First-principles data

crystal & symmetry & case & functional & remark & result \\
\hline
ZnInGaO$_4$ & R3m & Zn-site Sn, in the growth that favours it most, with chemical potentials relative to the elements of 0 eV for Sn and -0.48 eV for Zn & r2SCAN with HSE06 band edges + a hydrogenic model with r2SCAN's band mass & not checked against measurements & ΔE$_f$(q = +1) with the Fermi energy at the VBM -1.94 eV; ΔE$_f$(q = 0) with the Fermi energy at the VBM 1.06 eV \\
Ru & P6$_3$/mmc & substitutional Se impurity & PBEsol + defect scattering theory & - & Tr(Δρ$_0$)/(3c) (c → 0) 9.69 μΩ cm per at.% \\
otherwise hydrogen-terminated 4H-SiC(000-1) surface with steps one bilayer high & - & reaction AlCl3(g) → AlCl2* + Cl* (dissociative adsorption) at two neighbouring atoms of a step's edge (bare Si and bare Si), 2.62 nm² cell & r2SCAN+rVV10 & not checked against measurements; a structure isn't fully relaxed; its electronic state is in doubt & adsorption energy before reaction (negative if bound) -3.26 eV \\
an isolated pair of neutral Na and Ti atoms & - & lowest electronic state found, relative to the separate atoms & scalar-relativistic MP2 & not checked against measurements; less sure, as one determinant describes the pair poorly & E$_{int}$ at R = 1.8 Å 3.093 eV; E$_{int}$ at R = 2 Å 1.783 eV; E$_{int}$ at R = 2.2 Å 1.033 eV; E$_{int}$ at R = 2.4 Å 0.584 eV; E$_{int}$ at R = 2.6 Å 0.329 eV \\
In$_2$O$_3$ (bixbyite), (111) surface, no adsorbates & - & ligand transfer O* + COF2 → O-COF* + F*, which hands F to a top In atom (originally bonded to 5 O), 1.78 nm² cell & HSE06-D3(BJ)//r2SCAN+rVV10 & not checked against measurements & adsorption energy before reaction (negative if bound) -1.42 eV; energy change from the separated reactants to the product -1.36 eV \\
interstitial hydrogen in amorphous indium gallium zinc oxide (In:Ga:Zn = 2:3:1) & - & - & DD-PBE0 & a learned potential made the glass; the activation energy is too high, to judge by measurements & sample-to-sample standard deviation of the long-range migration barrier out of the deepest site, charge state +1 0.08 eV \\
clean InN(0001)-2×2 with In adatoms & - & neutral Mg atom on In's site, 1.30 nm² cell & HSE06-D3(BJ)//r2SCAN+rVV10 & r2SCAN+rVV10 missed its lab check; includes a rearrangement of the surface; the polar slab has an unscreened field & segregation energy from the fifth atomic layer to the top atomic layer (a site that bears an adatom) (negative if favourable) -0.62 eV \\
anatase-type TiO$_2$ with Si occupying 1 of the Ti sites in 16 formula units & - & stress-free, space group P-4m2, the ideal anatase cell's axes a ≤ b & PBEsol on r2SCAN+rVV10 geometries & not checked against measurements & average titanium Born charge along a 6.42 e; mean titanium dynamical effective charge along the b axis 6.42 e; average dynamical effective charge of titanium in the c direction 5.64 e; average silicon Born charge along a 4.90 e; mean silicon dynamical effective charge along the b axis 4.90 e; average dynamical effective charge of silicon in the c direction 4.42 e \\
Al$_2$SiO$_5$ in non-crystalline form & - & one H2 molecule, at one cell's bottleneck, in a ring of 3 Al, 3 Si and 6 O atoms, centred 1.82 Å from the nearest atom of the undisturbed glass, closest contact H to O 2.24 Å & r2SCAN+rVV10 & a learned potential made the glass; bonds of the glass change & hop length 5.9 Å; max. net displacement of a matrix atom in the diffusion jump 0.3 Å; single-hop migration barrier from the shallower site (coarser settings) 0.90 eV; E$_{TS}$ − E(deeper site) for that single hop at coarser settings 1.27 eV \\
the reaction HI* + O* → OH* + I* on Al/Co-terminated CoAl(110) & - & - & r2SCAN+rVV10//rev-vdW-DF2 & the same calculation in rev-vdW-DF2 missed its lab check; no saddle was found on the path; the slab's lower magnetic state isn't used & barrier along the proposed path, relative to the separately adsorbed reactants 0.08 eV \\
Zr & P6$_3$/mmc & O–vacancy complex, O next to 5 Zr & r2SCAN & not checked against measurements; a site further from the vacancy may bind it more & binding energy E$_b$ between the vacancy and the O interstitial (zero-point vibrations omitted, positive if binding is favourable) -0.01 eV; E$_b$ of interstitial O to the vacancy (with ZPE, E$_b$ > 0 for attraction) -0.01 eV \\
w-Al$_{0.67}$Sc$_{0.33}$N:La with La at 8.33% of cation sites & - & (0001) film at +2% biaxial strain, one quasi-random Al28Sc16La4N48 cell, single domain & PBEsol & not checked against measurements & piezoelectric modulus e$_{33}$ 3.15 C/m2; piezoelectric modulus e$_{31}$ -0.68 C/m2; piezoelectric modulus e$_{15}$ -0.30 C/m2; effective thin-film piezoelectric coefficient e$_{31}$,f -3.09 C/m2 \\
fluorine atom adsorbed on the clean (110) facet of InP & - & coverage 0.68 per nm² & r2SCAN+rVV10 & - & surface distortion energy 0.88 eV; adsorbate-surface interaction energy E$_{int}$ at the adsorbed geometry -4.25 eV; nonlocal vdW term of the adsorption energy -0.04 eV; ΔE$_{ZPE}$ on adsorption 0.04 eV; maximum harmonic frequency of the adsorbate 543 cm⁻¹ \\
amorphous Ga-Zn mixed oxide with a molar Ga-to-Zn ratio of 1:5 & - & Zn atom (bonded to 4 O; 3.57 Å from the defect) at an O vacancy holding one H (charge -1; as H on metal; the missing O was bonded to 2 Ga and 1 Zn; nearest metals Ga at 1.7 Å, Zn at 1.8 Å, Ga at 2.5 Å, Zn at 3.1 Å and Zn at 3.3 Å) & HSE06 on r2SCAN geometries & such values missed their lab check; a learned potential made the glass; metals trap two of the electrons, and in HSE06 such forms are almost never as stable as charge +1 & ⁶⁷Zn NQCC (C_Q) 26.2 MHz \\
first transition state in the aqueous cleavage of the Si-O bond of Si(OH)2-O in the ring Si(OH)2O(SiH2O) (a cluster model of strained SiO2) by H3PO4 & - & 3 further explicit waters, etchant at 1 mol/L, associative path; at this point: Si-O forms & ωB97M-V/SMD//B3LYP-D4 & - & Si–O(leaving group) Wiberg bond index 0.63; net atomic charge of the silicon centre from intrinsic atomic orbitals 1.89 e; IAO partial charge of the leaving oxygen atom -1.01 e; Wiberg index for the partially formed Si-O bond 0.19 \\
hydroxylated wurtzite ZnO(0001) with 5.6×10¹⁴ cm⁻² bridging OH groups & - & reaction O-H* + HfCl4 → O-HfCl3* + HCl (first ligand exchange), 1.08 nm² cell & r2SCAN+rVV10 & the polar slab has an unscreened field & d(Hf-O) of the new bond, product 1.83 Å \\